Computed values

Bi4Ni2O9 (P21/c); DFT-r2SCAN; calculated E$_{g}$ 1.18 eV
Ag2ZnPtO4 (P2/c); DFT-HSE06; calculated E$_{g}$ (direct) 2.41 eV; calculated electronic band gap E$_{g}$ with SOC included 2.29 eV; calculated density 8.62 g/cm^3; energy relative to the most stable decomposition products -47 meV/atom
MgTe$_{2}$ (Pbca, No. 61), temperature: 600, bands: hse06, carriers: holes, doping: 19; perturbation theory (r2SCAN); electronic contribution to the dielectric constant as entered in AMSET 8.7
ZnAl3SiN5 (Cm); DFT-r2SCAN; average volume per atom 10.4 Å³/atom
Ga$_{4}$SnO$_{8}$ (C2/m, No. 12); DFT-HSE06; κ$_{L}$ along a at 300 K (HSE06, BTE) 8.48 W/m-K; b-axis lattice thermal conductivity at 300 K (HSE06, phonon BTE) 19.51 W/m-K; BTE-predicted c-direction phonon thermal conductivity κ$_{ph}$ at 300 K in HSE06 11.37 W/m-K; Λ at κ$_{cum}$/κ$_{L}$ = 0.5 (HSE06 phonon BTE, 300 K) 51.8 nm; average lattice thermal conductivity without isotope scattering at 300 K from the Boltzmann transport equation using HSE06 13.35 W/m-K; four-phonon scattering rate normalized to the total rate for heat-carrying phonons at 300 K (BTE at the HSE06 level) 5.0 %
PbSnS$_{2}$ (R$\bar{3}$m, No. 166); DFT-r2SCAN; calculated E$_{g}$ (direct) 0.10 eV
Ca$_{2}$TiNbO$_{6}$ (R3, No. 146); DFT-r2SCAN (remark: the magnetic order is undecided); largest atomic magnetic moment 0.60 Bohr magnetons; μ_0M_s 0.09 T; energy change from FM to the most stable non-FM ordering 1 meV per magnetic atom
CsGe$_{2}$Br$_{5}$ (P1, No. 1); r2SCAN+rVV10; calculated density 4.15 g/cm^3; energy relative to the most stable decomposition products 13 meV/atom; cohesive energy 3.00 eV per atom
Sr$_{2}$HfO$_{4}$ (P4$_{2}$/ncm, No. 138); DFT-HSE06; calculated E$_{g}$ (direct) 5.49 eV; calculated electronic band gap E$_{g}$ with SOC included 5.41 eV
LaAg3O6 (C2/m); DFT-r2SCAN; average volume per atom 14.5 Å³/atom
CuAu-ordered CuAlSe$_{2}$ (P$\bar{4}$m2, No. 115); r2SCAN+rVV10; calculated density 4.84 g/cm^3; energy relative to the most stable decomposition products 12 meV/atom; cohesive energy 4.05 eV per atom; vs measured: CuAlSe2 (chalcopyrite, I-42d): density 4.7 g/cm³
Ca$_{9}$Hg$_{11}$O$_{20}$ (P$\bar{1}$, No. 2), gap: HSE06, wavelength: 589, thickness: 500; r2SCAN with independent particles and HSE06's gap, where absorption reaches 1 per μm (remark: 0.74 eV above the gap); E(α = 1 μm⁻¹) 4.58 eV